DFT results

We ran r2SCAN on the (151) surface of Sr2Ni8P (space group Amm2) and found that its surface formation energy is 1.32 J m-2.
When a (331)-oriented surface of cubic Ba2ZnMoO6 (space group Fm-3m) is calculated with r2SCAN (remark: may be polar), the surface formation energy is 1.03 J m-2.
When a (0001)-oriented surface of trigonal Y3Cu2Ga (space group P-3m1) is calculated with r2SCAN, the surface formation energy is 1.18 J m-2.
When a (010)-oriented surface of monoclinic Mg2CdTe3 (space group Cc) is calculated with r2SCAN+rVV10, the surface formation energy is 0.42 J m-2.